Computed values

Within GGA-PBE, YSc2InN4 (C2/m) is found to have an a-axis lattice constant of 10.96 Å, a cell parameter along the b axis of 3.308 Å and a lattice constant c of 5.677 Å. Within GGA-PBE, a neutral native Si interstitial in Mg2SnSiN4 (I-4, no. 82) (32-atom simulation cell, with respect to the elemental phases) (remark: doubtful: it includes the strain energy of another functional's geometry) is found to have a formation enthalpy of 5.09 eV. Within r²SCAN, a Na atom occupying a Hf lattice site in HfTiN2 (P4/mmm, no. 123) (on 1 of 8 sublattice sites) is found to have an a-axis lattice constant of 3.109 Å, a lattice constant c of 4.390 Å, an average bond length at the dopant site (6 nearest neighbors) of 2.238 Å and a relative change in volume per atom of -0.272 %. Within GGA-PBEsol, WMo3Co4 (P-6m2) (remark: doubtful) is found to have a density of states N(E) averaged over approximately EF ± 0.4 eV of 1.146 states/eV per atom and a largest local spin magnetic moment μ_spin of 0.527 μ_B. Within MACE-MPA-0 (machine-learned potential), the (100) surface of AgCuAl (I4mm) (11.0 Å film) is found to have a surface energy per unit area of 1.18 J/m^2. Within SCAN, Ti7CrCN3 (C2) (remark: doubtful: it includes the strain energy of another functional's geometry) is found to have a formation energy of -1.15 eV atom⁻¹. a (001)-oriented Ag surface (12.4 Å thick layer) was studied in SCC-DFTB (tight binding), where its surface energy per unit area equals 1.20 J/m^2. In the lab, Ag (Fm-3m) shows a mean surface energy of 1.14 J/m² (crystal-vapour). Within GGA-PBEsol, a Sb atom occupying a Se lattice site in 2H-ZnSe (+2% (0001) epitaxial strain, dopant fraction 1/18) is found to have an a-axis lattice constant of 4.059 Å, a lattice constant c of 6.510 Å, an average bond length at the dopant site (4 nearest neighbors) of 2.564 Å and a relative change in volume per atom of 0.788 %. A (110) slab of InP (thickness of about 10 Å, with substitution of the outermost In by B) was studied in GGA-PBE (remark: doubtful), where its density of states N(E) averaged over approximately EF ± 0.2 eV equals 0.578 states/eV per atom. Within GGA-PBEsol, a (100)-oriented SrHBr surface (P4/nmm, no. 129) (6.3 Å thick layer) is found to have a calculated electronic band gap of 3.61 eV. Within GGA-PBEsol, a Mo atom occupying a Ti lattice site in G-phase Ti6Ni16Ge7 (on 1 of 6 sublattice sites) is found to have an a-axis lattice constant of 11.24 Å, an average bond length at the dopant site (17 nearest neighbors) of 2.901 Å and a relative change in volume per atom of -0.348 %. LiGaO2 (P41212) was studied in GGA-PBE, where its electron effective mass m* equals 0.41 mₑ. A neutral Ge-site vacancy (site 5 of 6) in SiGe (Cm, no. 8) (36-atom supercell, Ge-rich conditions) was studied in LAK (remark: doubtful: it includes the strain energy of another functional's geometry), where its formation enthalpy equals 3.90 eV. Within LAK, a (11-20)-oriented ScGaN2 surface (P3m1, no. 156) (8.4 Å thick layer) is found to have an electron affinity (EA) of 2.38 eV. Within r²SCAN, a (100)-oriented PtNi3 surface (C2/m, no. 12) (8.5 Å thick layer) is found to have a net spin moment of 0.77 μ_B/atom. Within r2SCAN+D3(BJ), a two-dimensional (2D) nanosheet of In3Ga3Se5Te (Cm, no. 8) (2 ML) (remark: doubtful) is found to have an electron affinity (EA) of 3.90 eV.